First-principles data

the gas-phase reaction Hf(MeCp)Cl3 → Hf(MeCp)Cl2 + Cl was studied in a collision-limit estimate on CCSD(T)//PBE0-D3(BJ) (remark: not checked against measurements), where its log10 of an upper bound on the high-pressure rate constant in s⁻¹ (200 °C) equals -36.4, its log10 of an upper bound on the high-pressure rate constant in s⁻¹ (300 °C) equals -27.1 and its log10 of an upper bound on the high-pressure rate constant in s⁻¹ (400 °C) equals -20.6.
MoOCl4 adsorbed on amorphous SiO2 with 2.1 OSiMe3 and 2.1 OH per nm² (coverage 0.69 per nm², intact) was studied in r²SCAN+rVV10 (remark: one small patch, and a learned potential made the glass; the surface is metastable, as it has a lower form), where its shortest nonbonded distance from adsorbate Cl to surface H equals 2.79 Å, its largest change in Mo-Cl bond length on adsorption equals 0.009 Å and its largest change in Mo-O bond length on adsorption equals -0.003 Å.
The antiphase boundary on (112) in InAs (space group F-43m) (after sliding sideways from the ideal structure, mean of two inequivalent boundaries) was studied in DFT-r2SCAN, where its expansion normal to the fault equals 0.073 Å.
gaseous SnO (name: tin monoxide) was studied in ωB97M-V without VV10//ωB97X-D3(BJ), where its dipole moment equals 4.50 D.
Within DFT (LDA), Y,Sc-codoped polar orthorhombic (Pca2_1) Hf0.5Zr0.5O2 with Y on 3.12% and Sc on 3.12% of the cation sites and compensating vacancies on 1.56% of the O sites (stress-free, one quasi-random Hf15Zr15YScO63 cell, uniform polarization reversal with oxygen crossing the cation planes, through Pbcm) (remark: the same calculation in r2SCAN+rVV10 missed its lab check; real films switch at far lower fields) is found to have an intrinsic coercive field from the path's steepest slope (forward) of 17.8 MV/cm and an intrinsic coercive field from the path's steepest slope (backward) of 17.1 MV/cm.
splitting of SiH(CH3)3* into co-products SiH(CH3)2* and CH3* on the (0001) face of cobalt was studied in rev-vdW-DF2 (remark: not checked against measurements), where its reaction energy (each species adsorbed separately) equals -1.09 eV.
plasma-free ALD of Rh metal on Rh(111) with [RhCl(CO)2]2 and N2H4 (doses: 10 Pa for 2 s then 100 Pa for 10 s, with 5 s purges) was studied in a mean-field microkinetic model on rev-vdW-DF2 (worse than guessing on published processes) (remark: this model missed its lab check; the model has no sink for the precursor's carbon, so any that stays limits growth; no growth of Rh; that may be false, as this functional puts deposition too far uphill), where its net Rh growth per cycle (100 °C) equals 0.00 atoms/nm².
a Si dangling bond (backed by three O) with added H near the interface of SiO2 on Si(111) (4.8 Å into the amorphous SiO2 from interface 2) was studied in DFT-HSE06 (remark: one site in one model), where its net spin moment (charge state 0) equals 0.00 μB.
The reaction SiMe3Cl → SiMe3* + Cl* (dissociative adsorption) on clean (0001) facet of α-phase Al2O3 (1.37 nm² cell) was studied in r²SCAN+rVV10 (remark: this method missed its lab check on barriers), where its activation barrier (from the adsorbed state) equals 1.28 eV, its transition-state energy (relative to the separated reactants) equals 0.16 eV and its reverse barrier equals 1.95 eV.
Within r²SCAN+rVV10, the reaction Hf-O + NH3 → Hf-NH2 + H-O of one molecule with one Hf-O bond in HfO2 with an amorphous structure (at one 2.04 Å bond picked as typical, with the attacked Hf bonded to 6 O, and the leaving O to 3 Hf at angles of 103° and 140° to the bond) (remark: a learned potential made the glass; other bonds change too; counted from a lower form of the glass) is found to have a zero-point correction to the energy of the molecule beside the bond before it reacts (relative to the free gas and the empty glass) of 0.10 eV.
Within PBEsol at r²SCAN's lattice, a complex of a fluorine interstitial defect and substitutional tin in diamond cubic silicon (space group No. 227) (charge -1, C3v symmetry) is found to have a bond length F-Si (at the defect, 64-site cell, one k-point) of 1.836 Å.
Within RPBE//rev-vdW-DF2, the reaction Ti(CH3CH(CH3)O)4(g) + 3 Al(CH3CH(CH2)CH3)3(g) → Al3Ti(s) + 9 CH3C(CH2)CH3(g) + 4 CH3C(CH3)O(g) + 13/2 H2(g) (remark: this method missed its lab check, putting depositions too far uphill) is found to have an electronic reaction energy of 8.52 eV, a reaction free energy with each gas at 1 bar (200 °C) of -4.50 eV, a reaction free energy with each gas at 1 bar (300 °C) of -6.80 eV and a reaction free energy with each gas at 1 bar (400 °C) of -9.10 eV.
A Ga atom (bonded to 4 O at 1.85 to 1.88 Å) in a-Ga-Zn-O (cation ratio Ga:Zn = 5:1) (defect-free, quenched sample 2) was studied in HSE06 on r²SCAN geometries (remark: such values missed their lab check; a learned potential made the glass), where its quadrupole coupling C_Q of ⁷¹Ga equals 15.0 MHz.
cleavage of iodine from surface-bound SiIN(CH3)2, with SiN(CH3)2 and I both staying adsorbed, on tetragonal MoSi2(112) terminated by silicon was studied in optB88-vdW//rev-vdW-DF2 (remark: not checked against measurements), where its reaction energy (each species adsorbed separately) equals -0.09 eV.
Within r²SCAN+rVV10, the etch step SF6(g) → 3 F (each on 1 Pt) + SF3 (near the surface, with no covalent bond to it), where the SF3 is held as a cation (SF6 breaking its S-F bond) on (111)-oriented platinum with a clean surface (1.07 nm² cell) (remark: its electronic state is in doubt) is found to have a zero-point correction to the adsorption energy before reaction of 0 eV and a zero-point correction to the reaction energy (from the separated reactants to the product) of -0.15 eV.
Within PBEsol ΔSCF on r²SCAN+rVV10 geometries, a surface Ru atom (bonded to 9 Ru, and to Cl of the adsorbate; level with the adsorbate-free surface's top heavy atom; one of 9 alike) beside reacted PCl3 (split into P (on Ru) and 3 × Cl (on Ru)) on uncovered (0001) face of ruthenium (coverage 0.99 per nm²) (remark: its lab check passed, but had no case like this; other products may be lower) is found to have a core-level Ru 3d5/2 binding energy (from the Fermi level, calibrated to one measured line) of 279.81 eV and a core-level Ru 3d5/2 binding-energy shift (relative to the substrate's own line) of -0.18 eV.